{"formula": "Cl/Si(100)-(2×1) (1 ML, one Cl per dimer atom)", "case": "C atom (in CH3; bonded to 3 H, and to Si of the surface) of reacted ZnMe2 (split into CH3ClZn (with Cl from the slab, with no bond to the surface) and CH3 (on Si)), θ = 0.85 nm⁻²", "xc": "PBEsol ΔSCF on r²SCAN+rVV10 geometries", "remark": "its lab check passed, but had no case like this; other products may be lower", "core-level C 1s binding energy (from the vacuum level of the adsorbate-free surface, calibrated to one measured line) [eV]": 289.20}
{"formula": "β-Si3N4(0001) with 6.0 OH and 6.0 NH per nm²", "case": "C atom (bonded to H, 2 C and Mg; one of 10 alike) of intact adsorbed MgCp2, coverage 0.67 per nm²", "xc": "HSE06 ΔSCF on r²SCAN+rVV10 geometries", "remark": "its lab check passed, but had no case like this; the surface is metastable, as it has a lower form", "core-level C 1s binding energy (from the vacuum level of the adsorbate-free surface, calibrated to one measured line) [eV]": 288.91}
{"formula": "bare GaN(10-10)", "case": "C atom (bonded to 3 H and Al; one of 2 alike) of intact adsorbed AlMe2(OiPr), coverage 1.01 per nm²", "xc": "PBEsol ΔSCF on r²SCAN+rVV10 geometries", "remark": "its lab check passed, but had no case like this; at best metastable, as a reacted form is lower", "core-level C 1s binding energy (from the vacuum level of the adsorbate-free surface, calibrated to one measured line) [eV]": 287.86}
{"formula": "adsorbate-free Cu(100)", "case": "C atom (bonded to O and Mo, and to 2 Cu of the surface; one of 2 alike) of intact adsorbed Mo(CO)6, θ = 0.99 nm⁻²", "xc": "PBEsol ΔSCF on r²SCAN+rVV10 geometries", "remark": "its lab check passed, but had no case like this; at best metastable, as a reacted form is lower", "core-level C 1s binding energy (from the Fermi level, calibrated to one measured line) [eV]": 285.56}
{"formula": "OH-terminated α-Al₂O₃(1-102) with terminal and bridging OH densities of 4.1 and 4.1 nm⁻², respectively", "case": "C atom (bonded to H and 2 C; 2.4 Å above the adsorbate-free surface's top heavy atom; one of 2 alike) of intact adsorbed pyridine, θ = 0.82 nm⁻²", "xc": "r²SCAN ΔSCF on r²SCAN+rVV10 geometries", "core-level C 1s binding energy (from the vacuum level of the adsorbate-free surface, calibrated to one measured line) [eV]": 290.10}
{"formula": "(101) face of alpha-cristobalite SiO₂ with 2.4 O-bound trimethylsilyl groups and 2.4 OH groups per square nanometre", "case": "C atom (in a molecule with no bond to the surface; bonded to 2 H, N and C; one of 8 alike) of intact adsorbed Hf(NEt2)4, θ = 0.61 nm⁻²", "xc": "PBEsol ΔSCF on r²SCAN+rVV10 geometries", "remark": "its lab check passed, but had no case like this; one of several forms of this termination", "core-level C 1s binding energy (from the vacuum level of the adsorbate-free surface, calibrated to one measured line) [eV]": 289.97}
{"formula": "bare Mo(110)", "case": "C atom (bonded to O and Cr; one of 3 alike) of intact adsorbed Cr(CO)6, coverage 0.89 per nm²", "xc": "RPBE ΔSCF on r²SCAN+rVV10 geometries", "remark": "its lab check passed, but had no case like this", "core-level C 1s binding energy (from the Fermi level, calibrated to one measured line) [eV]": 285.94}
{"formula": "bare Ge(100), with buckled dimers (p(2×2))", "case": "C atom (bonded to H, C and 2 Co) of intact adsorbed dicobalt hexacarbonyl tert-butylacetylene, coverage 0.78 per nm²", "xc": "r²SCAN ΔSCF on r²SCAN+rVV10 geometries", "remark": "its lab check passed, but had no case like this; partly dissociated, with a bond stretched by over 18%; less sure, as electrons probably drifted into a level that the hole pulls down", "core-level C 1s binding energy (from the vacuum level of the adsorbate-free surface, calibrated to one measured line) [eV]": 288.68}
{"formula": "OH-terminated amorphous Ta₂O₅ (4.7 OH nm⁻²)", "case": "C atom (bonded to 3 H and Si; one of 3 alike) of intact adsorbed SiMe3(NMe2), θ = 0.79 nm⁻²", "xc": "HSE06 ΔSCF on r²SCAN+rVV10 geometries", "remark": "its lab check passed, but had no case like this; one small patch, and a learned potential made the glass; the surface is metastable, as it has a lower form; at best metastable, as a reacted form is lower", "core-level C 1s binding energy (from the vacuum level of the adsorbate-free surface, calibrated to one measured line) [eV]": 288.78}
{"formula": "hydroxylated monoclinic ZrO2(001), with 7.5 bridging OH per nm²", "case": "C atom (in C9H24N3Zr; bonded to 3 H and N; one of 3 alike) of the adsorbed product of the step O-H* + Zr(NEtMe)4 → O-Zr(NEtMe)3* + HNEtMe, coverage 0.93 per nm²", "xc": "r²SCAN ΔSCF on r²SCAN+rVV10 geometries", "remark": "its lab check passed, but had no case like this; the product may have lower forms", "core-level C 1s binding energy (from the vacuum level of the adsorbate-free surface, calibrated to one measured line) [eV]": 290.16}
{"formula": "F/AlN(0001) at θ = 0.75 F per surface Al", "case": "C atom (bonded to 3 H and Ga, and to Al of the surface; C-Ga 2.00 Å, C-surface Al 2.13 Å) of intact adsorbed GaMe3, θ = 1.00 nm⁻²", "xc": "r²SCAN ΔSCF on r²SCAN+rVV10 geometries", "remark": "its lab check passed, but had no case like this; the slab has an unscreened polarization field; the slab's own field lowers the top's lines by roughly 0.55 eV against the substrate's; at best metastable, as a reacted form is lower; a bond of the surface opens", "core-level C 1s binding energy (from the vacuum level of the adsorbate-free surface, calibrated to one measured line) [eV]": 290.24}
{"formula": "p(2×2)-O/Pt(111) (0.25 ML, fcc hollow)", "case": "C atom (in C5H4N; bonded to H, N and C) of reacted pyridine (split into C5H4N (on O and Pt) and H (on Pt)), θ = 0.94 nm⁻²", "xc": "RPBE ΔSCF on r²SCAN+rVV10 geometries", "remark": "its lab check passed, but had no case like this; other products may be lower", "core-level C 1s binding energy (from the Fermi level, calibrated to one measured line) [eV]": 284.61}
{"formula": "ZnO(10-10) (wurtzite), hydroxylated, with 3.0 terminal OH/nm², 3.0 bridging OH/nm² and 3.0 H₂O/nm²", "case": "C atom (in C2H5Zn; bonded to 2 H, C and Zn) of the adsorbed product of the step O-H* + ZnEt2 → O-ZnEt* + C2H6, θ = 0.75 nm⁻²", "xc": "HSE06 ΔSCF on r²SCAN+rVV10 geometries", "remark": "its lab check passed, but had no case like this; the product may have lower forms", "core-level C 1s binding energy (from the vacuum level of the adsorbate-free surface, calibrated to one measured line) [eV]": 288.53}
{"formula": "monoclinic HfO₂(001) hydroxylated to 7.6 bridged OH groups/nm²", "case": "C atom (bonded to 3 H and C) of intact adsorbed EtOH, θ = 0.95 nm⁻²", "xc": "r²SCAN ΔSCF on r²SCAN+rVV10 geometries", "remark": "its lab check passed, but had no case like this", "core-level C 1s binding energy (from the vacuum level of the adsorbate-free surface, calibrated to one measured line) [eV]": 290.59}